| compound | space group | system | theory | work function [eV] |
|---|---|---|---|---|
| CuAsSe | Pbcn, No. 60 | (001) facet, Cu termination above AsSe and Se | r²SCAN | 5.2 |
| LaZn2Al | Cmcm, No. 63 | (001) facet, Zn termination above LaAl | r²SCAN | 3.8 |
| Pd5TlAs | P4/mmm, No. 123 | (001) facet, 2 Pd termination above As | r²SCAN | 5.0 |
| Sc6Pd7Al16 | Fm-3m, No. 225 | (110) facet, Sc2Pd3Al8 termination above 2 Al | r²SCAN | 4.3 |
| ScRh6P4 | P-6 | (10-10) surface, ending in Rh over Rh and P | r²SCAN | 4.7 |
| Zr5C4O | R-3m, No. 166 | (0001) facet, Zr termination above C | r²SCAN | 4.6 |
| NiIr | C2/m | (111) surface, ending in NiIr over NiIr | r²SCAN | 5.4 |
| Ti2Ru3As2 | R3m, No. 160 | (01-12) facet, half a plane of Ru termination above As | r²SCAN | 4.7 |
| YAg2Zn3 | P6/mmm | (10-10) surface, ending in YZn over Ag | r²SCAN | 3.4 |
| NdIrIn2 | Cmcm, No. 63 | (001) facet, In termination above NdIr | r²SCAN | 4.0 |
| YRh2Ge2 | I4/mmm, No. 139 | (101) facet, half a plane of Y termination above Rh | r²SCAN | 3.6 |
| MnCo2 | Cmcm, No. 63 | (010) facet, Co termination above Co | r²SCAN | 4.8 |
| BaMgInAl2 | Imm2, No. 44 | (011) facet, Mg termination above In | r²SCAN | 3.8 |
| Y2Cu2In | P4/mbm, No. 127 | (110) facet, half a plane of In termination above Y | r²SCAN | 3.9 |
| MnFeSi2 | P21 | (010) surface, ending in MnSi over FeSi | r²SCAN | 4.4 |
| SrPtGe | P213, No. 198 | (111) facet, 3 Sr termination above 3 Pt | r²SCAN | 2.4 |
| Tm3Al2 | P42/mnm, No. 136 | (001) facet, 2 Tm termination above Al | r²SCAN | 3.0 |
| SrIrIn6 | Pmma, No. 51 | (011) facet, Sr (out of SrIn2) termination above In, In, 2 In (out of SrIn2) and Ir | r²SCAN | 3.2 |
| Zr3Cu4Si2 | P-62m, No. 189 | (10-10) facet, half a plane of Cu termination above Si | r²SCAN | 4.2 |
| GdRu2Ge2 | I4/mmm, No. 139 | (001) facet, half a plane of Gd termination above Ge | r²SCAN | 2.6 |
| Li2MgIr | P-43m, No. 215 | (110) facet, Li termination above Li2Mg2Ir2 | r²SCAN | 3.8 |
| AgCuNi2F8 | Cmmm | (110) surface, ending in 2 F over AgCu | r²SCAN | 7.6 |
| ScHf4N5 | R-3m, No. 166 | (0001) facet, N termination above Hf, N, Hf, N and Hf | r²SCAN | 6.2 |
| Zr2Sb | I4/mmm, No. 139 | (101) facet, Zr termination above Sb | r²SCAN | 3.3 |